crystal & space group & case & method & remark & result \\
\hline
rubidium potassium technetium oxide (RbK2TcO4) & I-42m & - & r2SCAN & - & shortest Tc–O distance 1.81 Å; shortest K–O distance 2.65 Å; shortest Rb–O distance 2.84 Å \\
ScMgZn$_6$ & Amm2, no. 38 & - & r2SCAN & - & reflectance at a wavelength of 450 nm 65 %; reflectance at a wavelength of 550 nm 68 %; reflectance at a wavelength of 633 nm 68 %; reflectance at a wavelength of 650 nm 67 % \\
La$_2$YGe$_2$ & C2/m, no. 12 & - & r2SCAN & - & ΔE$_f$ -0.84 eV/atom \\
ZrNiRuZn & Pmmm, no. 47 & - & r2SCAN & metallic, and in good metals electrons carry most of the heat & carrier thermal conductivity at 300 K according to the Wiedemann–Franz law 48 W/(m·K); bulk-to-shear modulus ratio 2.41; longitudinal speed of sound 5.50 km/s; transverse speed of sound 2.84 km/s; average elastic wave velocity v$_m$ 3.18 km/s; Debye temperature (Θ$_D$) 389 K; minimum phonon thermal conductivity 1.0 W/(m·K) \\
ScAu2Al & Fm-3m & - & r2SCAN & - & ΔE$_f$ -0.73 eV/atom \\
TiV$_5$Ir$_2$ & P-4m2, no. 115 & recoil-free γ-ray resonance absorption by iridium-193 & r2SCAN & - & Ir Mössbauer isomer shift with respect to iridium metal 2.35 mm/s \\
C2H4Cl2Pt & P-1 & - & r²SCAN+rVV10 & - & average Bader charge of Pt 0.64 e; average Bader charge of C -0.09 e; average Bader charge of H 0.10 e; average Bader charge of Cl -0.42 e \\
ZnIn$_{12}$Bi$_3$ & P4/mmm, no. 123 & - & r2SCAN & - & C$_{abs}$/V of a small sphere in water (400–700 nm) 6.3 μm²/μm³; C$_{abs}$/V of a small sphere in water (700–1350 nm) 1.4 μm²/μm³ \\